With PBE, we obtain for indium(III) phosphide (InP) (+2% biaxial strain in the (001) plane, other dimensions held) an energy relative to the unstrained cell of 8.338 meV/atom and a mean in-plane stress, positive in tension of 2.408 GPa. With PET-MAD-S 1.6 (machine-learned potential), we obtain for Sc3RuC4 in Immm (-3% biaxial strain in the (001) plane) an energy relative to the unstrained cell of 24.07 meV/atom and a mean in-plane stress, positive in tension of -11.85 GPa. With SevenNet-0 (machine-learned potential), we obtain for ScAu2FeO4 in C2/m, No. 12 (+1% biaxial strain in the (001) plane, other dimensions held) an energy relative to the unstrained cell of 2.067 meV/atom and a mean in-plane stress, positive in tension of 2.357 GPa. With PBE, we obtain for NiCu4Zn5 in P4/mmm, No. 123 (-0.8% biaxial strain in the (001) plane) (remark: doubtful) an energy relative to the unstrained cell of 0.343 meV/atom. Calculations on BiSb3Te6 in R3m, No. 160 (-2.4% uniaxial strain along [1-100]) with PET-MAD-S 1.6+D3(BJ) (machine-learned potential) yield an energy relative to the unstrained cell of 2.787 meV/atom and a uniaxial stress, positive in tension of -1.101 GPa. With MACE-MPA-0 (machine-learned potential), we obtain for In2GaP3 in P3m1, No. 156 (-1% biaxial strain in the (0001) plane) an energy relative to the unstrained cell of 2.134 meV/atom and a mean in-plane stress, positive in tension of -1.393 GPa. With SevenNet-l3i5 (machine-learned potential), we obtain for a 2D sheet of Sn2PtS2Se4 (+3.2% biaxial strain in its plane) an energy relative to the unstrained cell of 14.88 meV/atom and a mean in-plane stress, positive in tension of 1.679 N/m. With rev-vdW-DF2, we obtain for hexagonal Ge2Sb2Te5 in P-3m1 (+2% uniaxial strain along [11-20]) an energy relative to the unstrained cell of 2.230 meV/atom and a uniaxial stress, positive in tension of 1.188 GPa. With PBEsol, we obtain for ordered Hf0.75Zr0.25O2 in Amm2, No. 38 (-0.8% uniaxial strain along [010]) an energy relative to the unstrained cell of 0.583 meV/atom and a uniaxial stress, positive in tension of -2.002 GPa. Calculations on ordered Ge1.5Si1.5N4 in Pm, No. 6 (+1% uniaxial strain along [001]) with PBE yield an energy relative to the unstrained cell of 0.861 meV/atom and a uniaxial stress, positive in tension of 2.496 GPa. Calculations on gamma-gallium(II) selenide (+1.5% biaxial strain in the (0001) plane) with LDA yield an energy relative to the unstrained cell of 3.883 meV/atom and a mean in-plane stress, positive in tension of 1.708 GPa. Calculations on Ga2PAs in Cmm2 (-2% uniaxial strain along [100]) with GFN1-xTB (tight binding) yield an energy relative to the unstrained cell of 2.770 meV/atom and a uniaxial stress, positive in tension of -1.950 GPa. With rigid-ion Morse (force field), we obtain for MgNiFe4O8 in R3m (-0.8% biaxial strain in the (0001) plane) (remark: not the ground state) an energy relative to the unstrained cell of 1.377 meV/atom and a mean in-plane stress, positive in tension of -2.748 GPa. With PBE, we obtain for niobium monophosphide (NbP) in I4_1md, No. 109 (-3% biaxial strain in the (110) plane) an energy relative to the unstrained cell of 41.57 meV/atom and a mean in-plane stress, positive in tension of -14.70 GPa. Calculations on wurtzite CuCl in P63mc (-1.5% biaxial strain in the (0001) plane) with PBE yield an energy relative to the unstrained cell of 2.311 meV/atom and a mean in-plane stress, positive in tension of -0.868 GPa. With SevenNet-0 (machine-learned potential), we obtain for ScB2N3 in Cm, No. 8 (+1% biaxial strain in the (001) plane) an energy relative to the unstrained cell of 1.733 meV/atom and a mean in-plane stress, positive in tension of 3.194 GPa. With PET-OMat-S (machine-learned potential), we obtain for Rb2MnTe2 in Ibam (-2.25% biaxial strain in the (001) plane) an energy relative to the unstrained cell of 4.467 meV/atom and a mean in-plane stress, positive in tension of -0.825 GPa. With SevenNet-l3i5 (machine-learned potential), we obtain for TiHfO4 in Cmmm (+1.6% biaxial strain in the (001) plane) an energy relative to the unstrained cell of 6.084 meV/atom and a mean in-plane stress, positive in tension of 5.086 GPa. Calculations on thallium monoselenide (TlSe) in P6_3/mmc, No. 194 (+0.5% biaxial strain in the (0001) plane) with PET-OMAD-S (machine-learned potential) yield an energy relative to the unstrained cell of 0.323 meV/atom and a mean in-plane stress, positive in tension of 0.318 GPa. Calculations on SrCaRu2O6 in I-42m (+1.5% uniaxial strain along [110]) with PET-OMat-S (machine-learned potential) yield an energy relative to the unstrained cell of 1.587 meV/atom and a uniaxial stress, positive in tension of 2.806 GPa. With PBE, we obtain for rhombohedral elemental antimony (+1% biaxial strain in the (0001) plane) an energy relative to the unstrained cell of 1.690 meV/atom and a mean in-plane stress, positive in tension of 0.891 GPa. With SevenNet-l3i5+D3(BJ) (machine-learned potential), we obtain for MgCdZn4O6 in Cm, No. 8 (-2.4% uniaxial strain along [010]) an energy relative to the unstrained cell of 2.306 meV/atom and a uniaxial stress, positive in tension of -2.419 GPa. Calculations on MnFe5Se6 in P-3m1, No. 164 (-1.2% biaxial strain in the (0001) plane) with MACE-MPA-0 (machine-learned potential) yield an energy relative to the unstrained cell of 1.796 meV/atom and a mean in-plane stress, positive in tension of -1.504 GPa. Calculations on CaF2 in Fm-3m (+0.75% uniaxial strain along [110]) with r2SCAN yield an energy relative to the unstrained cell of 0.142 meV/atom and a uniaxial stress, positive in tension of 0.770 GPa.